gas-phase formation of Zr(CH3O)F3 and HF from ZrF4 and CH3OH by protonolysis by r2SCAN-D4//ωB97X-D3(BJ) (remark: the same calculation in ωB97M-V missed its lab check on activation energies; the saddle lies below the separated products) → activation enthalpy at 298 K relative to the separated reactants on the singlet surface -11.8 kJ mol⁻¹
Ge:Bi (Fd-3m, [Bi] = 6.8×10²⁰ cm⁻³, 1.56% of Ge sites), periodic charge-neutral doping, pristine r2SCAN lattice constants, SOC not included, using the L-valley conduction band edge by TASK on r2SCAN geometries (remark: not checked against measurements) → root-mean-square matrix element for electron scattering by dopants, multiplied by the cell volume, at wavevector transfer 0.96 Å⁻¹ and 0.02 eV from the band edge 31 eV Å³
an O vacancy in amorphous InGaZnO4 (cooled at 270 K/ps), 168-atom sample no. 2, Fermi level at the conduction band minimum, against ½O2 by DD-PBE0 (remark: a learned potential made the glass; not checked against measurements; corrected for the glass's own relaxation) → formation energy at the most stable site in charge state +2 2.78 eV
amorphous SiO2 with an OH coverage of 4.1 nm⁻², etch step (*O)3SiF + HF(g) + H2O(g) → (*O)2SiF2 + *OH + H2O(g) (HF breaking the Si-O back bond, with H2O as the proton's relay), reactant-state bonds at one Si centre: r(Si–F) = 1.58 Å, r(Si–O) = 1.60/1.61/1.63 Å, cell area = 1.45 nm² by ωB97M-V//r2SCAN+rVV10 with a CCSD(T) cluster correction (remark: not checked against measurements; one patch of a glass that a learned potential made; one site of one small amorphous model; the reference surface relaxed to a lower form; the surface is metastable, as it has a lower form) → combined adsorption energy of the two reactant molecules before reaction (negative = exothermic) -1.16 eV, energy of reaction between the separated reactants and the separated products -1.32 eV, energy of reaction from the isolated reactants to the adsorbed products, without desorption -1.97 eV, energy of the desorbed gaseous product relative to its adsorbed state 0.65 eV
InP, interstitial magnesium, [defect] = 1×10²⁰ cm⁻³, q = +2, ignoring scattering from mobile carriers by HSE06 (partly with r2SCAN force constants) + T-matrix and Boltzmann transport (remark: the same calculation in r2SCAN missed its lab check on dopants that give free carriers; the defect's scattering is probably a little low) → thermal conductivity (lattice part, 200 K) 47.6 W m⁻¹ K⁻¹, thermal conductivity (lattice part, 400 K) 26.2 W m⁻¹ K⁻¹, thermal conductivity (lattice part, 600 K) 18.1 W m⁻¹ K⁻¹
anatase TiO2, gadolinium on the titanium site by HSE06 hybrid DFT (remark: this charge state isn't settled) → shortest Gd–O separation, defect charge -1 2.15 Å, displacement of Gd from the lattice site in charge state -1 0.00 Å
reaction Ni(cyclo[CCHCHCHCH])* → Ni* + cyclo[CCHCHCHCH]* on Ni-terminated δ-Ni2Si(100) (axes b < a < c) by harmonic transition-state theory on r2SCAN+rVV10//rev-vdW-DF2 (remark: the same calculation in rev-vdW-DF2 missed its lab check on barriers; the saddle has no imaginary mode on a rigid slab) → log10(kf/s⁻¹) at 200 °C 4.0, log10(kf/s⁻¹) at 300 °C 5.4, log10(kf/s⁻¹) at 400 °C 6.5, log10 of the reverse rate constant in s⁻¹ at 300 °C, per site at unit coverages 9.7
diamond (C), chlorine on a lattice site by r2SCAN meta-GGA (remark: the spin is unsure) → local magnetic moment on the Cl atom in charge state 0, within its PAW sphere 0.15 μ_B, local magnetic moment on the Cl atom in charge state -1, within its PAW sphere 0.30 μ_B, local magnetic moment on the Cl atom in charge state -2, within its PAW sphere 0.18 μ_B
Si0.5Ge0.5(100), with OH on each dimer's Si and H on its Ge, on alternate sides of the row, O atom (in C2H4O2; bonded to C, and to Si of the surface) of reacted acetic acid (inserted into a surface Ge-Si bond), coverage 0.82 per nm² by r2SCAN ΔSCF on r2SCAN+rVV10 geometries (remark: one random arrangement of the alloy; other products may be lower) → O 1s XPS binding energy referred to the vacuum level of the surface before adsorption and calibrated to a single measured peak 536.28 eV
the gas-phase dissociative ionization e⁻ + InMe(dmae) → In(dmae)⁺ + CH3 + 2 e⁻, dmae: 2-dimethylaminoethoxo by B2GP-PLYP-D3(BJ)//ωB97X-D3(BJ) (remark: not checked against measurements) → thermochemical threshold at 0 K 8.25 eV
beta-Si3N4, nitrogen vacancy defect, lowest-energy structure taken separately for each charge by DD-r2SCAN (remark: not checked against measurements) → (1+/0) level relative to the valence band maximum 3.38 eV, linear pressure coefficient of ε(+1/0) − E_VBM 5 meV/GPa, rate of change with pressure of EC − ET for the (+1/0) level 9 meV/GPa
gaseous NMe2⁺, triplet, cation of: dimethylaminyl radical by r2SCAN-D4//ωB97X-D3(BJ) (remark: a ground state's spin is unsure; the ion is taken intact, though it has a lower isomer) → singlet–triplet splitting ΔEST (singlet minus triplet, no ZPE) 0.29 eV